Computed values

- bare α-Al2O3(0001), N atom (bonded to 2 C and Si, and to Al of the surface) of intact adsorbed SiMe3(NMe2), coverage 0.73 per nm²: HSE06 ΔSCF on r²SCAN+rVV10 geometries (remark: its lab check passed, but had no case like this) core-level N 1s binding energy (from the vacuum level of the adsorbate-free surface, calibrated to one measured line) 404.97 eV
- bare Ir(111), N atom (bonded to N) of intact adsorbed N2, coverage 0.98 per nm²: PBEsol ΔSCF on r²SCAN+rVV10 geometries core-level N 1s binding energy (from the Fermi level, calibrated to one measured line) 398.92 eV
- GaN(10-10) fully covered with Ga-NH₂ and N-H groups (one NH₂ per top Ga, one H per top N), surface N atom (bonded to H and 3 Ga; donating an H bond to N; 1.8 Å below the surface's top heavy atom; one of 6 alike): HSE06 ΔSCF on r²SCAN+rVV10 geometries (remark: its lab check passed, but had no case like this) core-level N 1s binding energy (from the vacuum level, calibrated to one measured line) 402.07 eV, core-level N 1s binding-energy shift (relative to the substrate's own line) 0.89 eV
- α-cristobalite SiO₂(101) surface with 4.9 single silanol groups per nm², N atom (in a molecule with no bond to the surface; bonded to 2 C and Si; accepting an H bond from O) of intact adsorbed trimethyl(pyrrolidino)silane, coverage 0.61 per nm²: r²SCAN ΔSCF on r²SCAN+rVV10 geometries (remark: its lab check passed, but had no case like this) core-level N 1s binding energy (from the vacuum level of the adsorbate-free surface, calibrated to one measured line) 404.11 eV
- a-Si₃N₄ with 4.3 NH₂ sites and 4.3 NH sites per nm² of surface, N atom (bonded to H and 2 C, and to Si of the surface; donating an H bond to N) of intact adsorbed HNMe2, coverage 0.86 per nm²: HSE06 ΔSCF on r²SCAN+rVV10 geometries (remark: its lab check passed, but had no case like this; one small patch, and a learned potential made the glass; the surface is metastable, as it has a lower form) core-level N 1s binding energy (from the vacuum level of the adsorbate-free surface, calibrated to one measured line) 404.13 eV, core-level N 1s binding-energy shift (relative to the substrate's own line) 3.05 eV
- clean TiN(100), surface N atom (bonded to 5 Ti, and to Ga of the adsorbate; level with the adsorbate-free surface's top heavy atom) beside intact adsorbed GaMe3, coverage 0.86 per nm²: RPBE ΔSCF on r²SCAN+rVV10 geometries (remark: its lab check passed, but had no case like this) core-level N 1s binding energy (from the Fermi level, calibrated to one measured line) 397.17 eV, core-level N 1s binding-energy shift (relative to the substrate's own line) -0.05 eV
- Ru(0001), with a full layer of H in fcc hollows, N atom (in C6H16N, which has no bond to the surface; bonded to H and 3 C) of reacted NEt3 (turned into C6H16N (with H from the slab, with no bond to the surface)), coverage 0.99 per nm²: PBEsol ΔSCF on r²SCAN+rVV10 geometries (remark: its lab check passed, but had no case like this; other products may be lower; the hole is probably overscreened in this small cell; a charge-transfer final state, so the main line may lie higher) core-level N 1s binding energy (from the Fermi level, calibrated to one measured line) 402.72 eV
- gaseous tert-butylhydrazine (tBuNHNH2), N atom (bonded to 2 H and N), isolated molecule: r²SCAN ΔSCF on r²SCAN+rVV10 geometries core-level N 1s binding energy (from the vacuum level, calibrated to one measured line) 405.42 eV, core-level N 1s binding-energy shift (relative to N bonded to 3 H in gaseous NH3) -0.10 eV, initial-state part of the N 1s shift (relative to N bonded to 3 H in gaseous NH3) 0.74 eV, final-state (screening) part of the N 1s shift (relative to N bonded to 3 H in gaseous NH3) -0.84 eV